First-principles data

CuMnCrO4 (Imma), (001) surface, ending in Cu over Mn2O4 by DFT-r2SCAN → work function Φ 4.43 eV